First-principles data

Compound & Space group & System & Theory & Remark & Result \\
\hline
SrLa4ON4 & I4/m & holes & r2SCAN+SOC & The undoped crystal's own electrons and holes change the coefficient by 10 μV/K or more up to 10¹⁸ per cm³ at 600 K and up to 10¹⁹ at 900 K, and the second set's often at heavier doping and lower temperature too. Those values, of which some even have their sign reversed, hang on the gap, and on giving electrons and holes the same relaxation time. r2SCAN usually makes a gap too narrow. HSE06 gives these bands a gap of 1.31 eV & (PF/τ)_max (300 K) 22 ×10¹⁰ W/(m K² s); (PF/τ)_max (600 K) 44 ×10¹⁰ W/(m K² s); (PF/τ)_max (900 K) 73 ×10¹⁰ W/(m K² s) \\
Ba3Hf2Se7 & I4/mmm & electrons & HSE06+SOC & - & (PF/τ)_max (300 K) 5.8 ×10¹⁰ W/(m K² s); (PF/τ)_max (600 K) 14 ×10¹⁰ W/(m K² s); (PF/τ)_max (900 K) 22 ×10¹⁰ W/(m K² s) \\
Ag2HgGeTe2S2 & C2 & electrons & r2SCAN+SOC & The undoped crystal's own electrons and holes change the coefficient by 10 μV/K or more up to 10¹⁸ per cm³ at 600 K and up to 10¹⁹ at 900 K, and the second set's often at heavier doping and lower temperature too. Those values hang on the gap, and on giving electrons and holes the same relaxation time. r2SCAN usually makes a gap too narrow. HSE06 gives these bands a gap of 0.75 eV & peak thermoelectric power factor per relaxation time at 300 K for a thermopower magnitude of 100 μV/K or more 1.2 ×10¹⁰ W/(m K² s); peak thermoelectric power factor per relaxation time at 600 K for a thermopower magnitude of 100 μV/K or more 8.6 ×10¹⁰ W/(m K² s) \\
SrCaHf2O6 & Imm2 & holes & HSE06+SOC & - & (PF/τ)_max (300 K) 21 ×10¹⁰ W/(m K² s); (PF/τ)_max (600 K) 42 ×10¹⁰ W/(m K² s); (PF/τ)_max (900 K) 51 ×10¹⁰ W/(m K² s) \\
SrZrO3 & Pnma & electrons & r2SCAN+SOC & - & (PF/τ)_max (300 K) 14 ×10¹⁰ W/(m K² s); (PF/τ)_max (600 K) 45 ×10¹⁰ W/(m K² s); (PF/τ)_max (900 K) 78 ×10¹⁰ W/(m K² s) \\
Ca$_{3}$Ta$_{4}$O$_{12}$F$_{2}$ & R-3m, #166 & valence-band holes & r2SCAN+SOC & - & (PF/τ)_max (300 K) 19 ×10¹⁰ W/(m K² s); (PF/τ)_max (600 K) 34 ×10¹⁰ W/(m K² s); (PF/τ)_max (900 K) 38 ×10¹⁰ W/(m K² s) \\
Ba$_{2}$MgP$_{2}$ & Ibam, #72 & electrons as charge carriers & r2SCAN+SOC & The undoped crystal's own electrons and holes change the coefficient by 10 μV/K or more up to 10¹⁸ per cm³ at 900 K, and the second set's often at heavier doping and lower temperature too. Those values hang on the gap, and on giving electrons and holes the same relaxation time. r2SCAN usually makes a gap too narrow. HSE06 gives these bands a gap of 1.27 eV & peak thermoelectric power factor per relaxation time at 300 K for a thermopower magnitude of 100 μV/K or more 3.0 ×10¹⁰ W/(m K² s); peak thermoelectric power factor per relaxation time at 600 K for a thermopower magnitude of 100 μV/K or more 10 ×10¹⁰ W/(m K² s) \\
K(HF)(H$_{2}$PO$_{4}$) & P2$_{1}$/c, #14 & electrons as charge carriers & r2SCAN+SOC & - & (PF/τ)_max (300 K) 2.9 ×10¹⁰ W/(m K² s); (PF/τ)_max (600 K) 8.7 ×10¹⁰ W/(m K² s); (PF/τ)_max (900 K) 15 ×10¹⁰ W/(m K² s) \\
Be2GeSiAs4 & I-4 & electrons & HSE06+SOC & - & peak thermoelectric power factor per relaxation time at 300 K for a thermopower magnitude of 100 μV/K or more 2.2 ×10¹⁰ W/(m K² s); peak thermoelectric power factor per relaxation time at 600 K for a thermopower magnitude of 100 μV/K or more 6.9 ×10¹⁰ W/(m K² s) \\
pyrargyrite (Ag$_{3}$SbS$_{3}$) & - & electrons as charge carriers & HSE06+SOC & - & (PF/τ)_max (300 K) 12 ×10¹⁰ W/(m K² s); (PF/τ)_max (600 K) 30 ×10¹⁰ W/(m K² s); (PF/τ)_max (900 K) 46 ×10¹⁰ W/(m K² s) \\
Na$_{3}$As & P6$_{3}$/mmc, #194 & electrons as charge carriers & HSE06+SOC & - & (PF/τ)_max (300 K) 1.2 ×10¹⁰ W/(m K² s); (PF/τ)_max (600 K) 3.2 ×10¹⁰ W/(m K² s); (PF/τ)_max (900 K) 5.9 ×10¹⁰ W/(m K² s) \\
LiPF$_{6}$ & R-3, #148 & valence-band holes & r2SCAN+SOC & The holes are so heavy that they may hop rather than move in bands, which the calculation assumes & (PF/τ)_max (300 K) 8.9 ×10¹⁰ W/(m K² s); (PF/τ)_max (600 K) 6.7 ×10¹⁰ W/(m K² s); (PF/τ)_max (900 K) 5.3 ×10¹⁰ W/(m K² s) \\
Ba$_{3}$P$_{14}$ & P2$_{1}$/c, #14 & electrons as charge carriers & HSE06+SOC & - & (PF/τ)_max (300 K) 13 ×10¹⁰ W/(m K² s); (PF/τ)_max (600 K) 23 ×10¹⁰ W/(m K² s); (PF/τ)_max (900 K) 27 ×10¹⁰ W/(m K² s) \\
CaCuBi & P6$_{3}$/mmc, #194 & electrons as charge carriers & r2SCAN+SOC & The undoped crystal's own electrons and holes change the coefficient by 10 μV/K or more up to 10²⁰ per cm³ at 300 K, up to 10²¹ at 600 K and up to 10²¹ at 900 K, and the second set's often at heavier doping and lower temperature too. Those values hang on the overlap, and on giving electrons and holes the same relaxation time. r2SCAN can close a real gap & (PF/τ)_max (300 K) 13 ×10¹⁰ W/(m K² s); (PF/τ)_max (600 K) 45 ×10¹⁰ W/(m K² s); (PF/τ)_max (900 K) 79 ×10¹⁰ W/(m K² s) \\
Ba2YInO5 & Cmc21 & electrons & HSE06+SOC & - & (PF/τ)_max (300 K) 2.6 ×10¹⁰ W/(m K² s); (PF/τ)_max (600 K) 7.2 ×10¹⁰ W/(m K² s); (PF/τ)_max (900 K) 13 ×10¹⁰ W/(m K² s) \\
CsTaB2O6 & Pmn21 & holes & HSE06+SOC & - & (PF/τ)_max (300 K) 23 ×10¹⁰ W/(m K² s); (PF/τ)_max (600 K) 42 ×10¹⁰ W/(m K² s); (PF/τ)_max (900 K) 51 ×10¹⁰ W/(m K² s) \\
Cd$_{2}$SeS & P-4m2, #115 & electrons as charge carriers & HSE06+SOC & - & (PF/τ)_max (300 K) 1.5 ×10¹⁰ W/(m K² s); (PF/τ)_max (600 K) 4.1 ×10¹⁰ W/(m K² s); (PF/τ)_max (900 K) 7.4 ×10¹⁰ W/(m K² s) \\
LiInO2 & I41/amd & holes & HSE06+SOC & - & (PF/τ)_max (300 K) 24 ×10¹⁰ W/(m K² s); (PF/τ)_max (600 K) 55 ×10¹⁰ W/(m K² s); (PF/τ)_max (900 K) 89 ×10¹⁰ W/(m K² s) \\
CsCl-type CsAu & Pm-3m, #221 & valence-band holes & r2SCAN+SOC & - & (PF/τ)_max (300 K) 1.8 ×10¹⁰ W/(m K² s); (PF/τ)_max (600 K) 4.6 ×10¹⁰ W/(m K² s); (PF/τ)_max (900 K) 8.0 ×10¹⁰ W/(m K² s) \\
RbLi2(BH4)3 & P6222 & holes & HSE06+SOC & - & (PF/τ)_max (300 K) 4.9 ×10¹⁰ W/(m K² s); (PF/τ)_max (600 K) 10 ×10¹⁰ W/(m K² s); (PF/τ)_max (900 K) 15 ×10¹⁰ W/(m K² s) \\
Ba$_{3}$ThSe$_{7}$ & Imm2, #44 & valence-band holes & HSE06+SOC & - & (PF/τ)_max (300 K) 8.3 ×10¹⁰ W/(m K² s); (PF/τ)_max (600 K) 13 ×10¹⁰ W/(m K² s); (PF/τ)_max (900 K) 14 ×10¹⁰ W/(m K² s) \\
TlIO3 & R3m & electrons & r2SCAN+SOC & - & peak thermoelectric power factor per relaxation time at 600 K for a thermopower magnitude of 100 μV/K or more 8.0 ×10¹⁰ W/(m K² s); peak thermoelectric power factor per relaxation time at 900 K for a thermopower magnitude of 100 μV/K or more 19 ×10¹⁰ W/(m K² s) \\
Cu3PSe3S & Cm & holes & HSE06+SOC & - & peak thermoelectric power factor per relaxation time at 300 K for a thermopower magnitude of 100 μV/K or more 9.6 ×10¹⁰ W/(m K² s) \\
CsSnF$_{3}$ & Pnma, #62 & electrons as charge carriers & HSE06+SOC & - & (PF/τ)_max (300 K) 9.3 ×10¹⁰ W/(m K² s); (PF/τ)_max (600 K) 25 ×10¹⁰ W/(m K² s); (PF/τ)_max (900 K) 35 ×10¹⁰ W/(m K² s) \\
KBe$_{2}$(BO$_{3}$)F$_{2}$ & R32, #155 & valence-band holes & r2SCAN+SOC & - & (PF/τ)_max (300 K) 15 ×10¹⁰ W/(m K² s); (PF/τ)_max (600 K) 23 ×10¹⁰ W/(m K² s); (PF/τ)_max (900 K) 26 ×10¹⁰ W/(m K² s) \\
ScNbO4 & C2/m & holes & HSE06+SOC & The holes are so heavy that they may hop rather than move in bands, which the calculation assumes & (PF/τ)_max (300 K) 16 ×10¹⁰ W/(m K² s); (PF/τ)_max (600 K) 23 ×10¹⁰ W/(m K² s); (PF/τ)_max (900 K) 27 ×10¹⁰ W/(m K² s) \\
ThCr2Si2-type BaZn$_{2}$As$_{2}$ & - & electrons as charge carriers & r2SCAN+SOC & The undoped crystal's own electrons and holes change the coefficient by 10 μV/K or more up to 10¹⁹ per cm³ at 300 K, up to 10¹⁹ at 600 K and up to 10²⁰ at 900 K, and the second set's often at heavier doping and lower temperature too. Those values hang on the overlap, and on giving electrons and holes the same relaxation time. r2SCAN can close a real gap. HSE06 gives these bands a gap of 0.27 eV & peak thermoelectric power factor per relaxation time at 300 K for a thermopower magnitude of 100 μV/K or more 2.6 ×10¹⁰ W/(m K² s); peak thermoelectric power factor per relaxation time at 600 K for a thermopower magnitude of 100 μV/K or more 7.0 ×10¹⁰ W/(m K² s); peak thermoelectric power factor per relaxation time at 900 K for a thermopower magnitude of 100 μV/K or more 13 ×10¹⁰ W/(m K² s) \\
antiperovskite Sc$_{3}$InC & Pm-3m, #221 & electrons as charge carriers & r2SCAN+SOC & The undoped crystal's own electrons and holes change the coefficient by 10 μV/K or more up to 10²⁰ per cm³ at 300 K, up to 10²⁰ at 600 K and up to 10²¹ at 900 K, and the second set's often at heavier doping and lower temperature too. Those values hang on the overlap, and on giving electrons and holes the same relaxation time. r2SCAN can close a real gap. HSE06 gives these bands no gap & (PF/τ)_max (300 K) 5.0 ×10¹⁰ W/(m K² s); (PF/τ)_max (600 K) 17 ×10¹⁰ W/(m K² s); (PF/τ)_max (900 K) 26 ×10¹⁰ W/(m K² s) \\
Zr$_{2}$TiSe$_{6}$ & C2/m, #12 & valence-band holes & r2SCAN+SOC & The undoped crystal's own electrons and holes change the coefficient by 10 μV/K or more up to 10¹⁹ per cm³ at 300 K, up to 10²⁰ at 600 K and up to 10²⁰ at 900 K, and the second set's often at heavier doping and lower temperature too. Those values hang on the gap, and on giving electrons and holes the same relaxation time. r2SCAN usually makes a gap too narrow. HSE06 gives these bands a gap of 0.47 eV & (PF/τ)_max (300 K) 7.7 ×10¹⁰ W/(m K² s); (PF/τ)_max (600 K) 22 ×10¹⁰ W/(m K² s); (PF/τ)_max (900 K) 37 ×10¹⁰ W/(m K² s) \\
CuAg2PTe4 & I-4 & conduction electrons & r2SCAN+SOC & The undoped crystal's own electrons and holes change the coefficient by 10 μV/K or more up to 10¹⁹ per cm³ at 300 K, up to 10²⁰ at 600 K and up to 10²⁰ at 900 K, and the second set's often at heavier doping and lower temperature too. Those values, of which some even have their sign reversed, hang on the overlap, and on giving electrons and holes the same relaxation time. r2SCAN can close a real gap. HSE06 gives these bands a gap of 0.37 eV & peak thermoelectric power factor per relaxation time at 600 K for a thermopower magnitude of 100 μV/K or more 12 ×10¹⁰ W/(m K² s); peak thermoelectric power factor per relaxation time at 900 K for a thermopower magnitude of 100 μV/K or more 22 ×10¹⁰ W/(m K² s) \\
ThNiSn & F-43m, #216 & valence-band holes & r2SCAN+SOC & The undoped crystal's own electrons and holes change the coefficient by 10 μV/K or more up to 10¹⁹ per cm³ at 300 K, up to 10²⁰ at 600 K and up to 10²⁰ at 900 K, and the second set's often at heavier doping and lower temperature too. Those values, of which some even have their sign reversed, hang on the gap, and on giving electrons and holes the same relaxation time. HSE06 gives these bands a gap of 0.20 eV & peak thermoelectric power factor per relaxation time at 300 K for a thermopower magnitude of 100 μV/K or more 15 ×10¹⁰ W/(m K² s) \\
spinel Y2MgS4 & Fd-3m & electrons & HSE06+SOC & - & (PF/τ)_max (300 K) 2.6 ×10¹⁰ W/(m K² s); (PF/τ)_max (600 K) 9.2 ×10¹⁰ W/(m K² s); (PF/τ)_max (900 K) 22 ×10¹⁰ W/(m K² s) \\